Calculated properties

LAK on r2SCAN geometries predicts that a Zn atom (neighbours O at 1.94, 2.10, 2.10, 2.11 and 2.19 Å; H at 1.89 Å; nearest metal Zn at 2.84 Å; 1.89 Å from the defect) at interstitial H (charge 0; as H on metal; nearest metals Zn at 1.7 Å, Zn at 1.9 Å, Zn at 2.7 Å, In at 3.0 Å and Zn at 3.1 Å) in amorphous indium gallium zinc oxide with an atomic ratio of In:Ga:Zn = 3:1:2 (remark: a learned potential made the glass; the structure isn't a minimum in HSE06; this form is never the stable one in HSE06) has a net s spin on the atom (in its PAW sphere) of -0.004 electrons, a net p spin on the atom (in its PAW sphere) of 0.001 electrons and a net d spin on the atom (in its PAW sphere) of 0.034 electrons.
r2SCAN meta-GGA gives a Ga atom (neighbours O at 1.80, 1.84 and 1.85 Å; nearest metal Zn at 2.88 Å; 1.98 Å from the defect) with the most spin in its sphere at an O vacancy (charge +1; the missing O was bonded to 2 Ga and 1 Zn; nearest metals Ga at 1.8 Å, Ga at 2.0 Å, Zn at 2.5 Å, Zn at 3.1 Å and In at 3.3 Å) in a-InGaZnO₄ (cooling rate 270 K/ps) (remark: a learned potential made the glass; this form is never the stable one in HSE06) a net s spin on the atom (in its PAW sphere) of 0.048 electrons, a net p spin on the atom (in its PAW sphere) of 0.066 electrons and a net d spin on the atom (in its PAW sphere) of 0.006 electrons.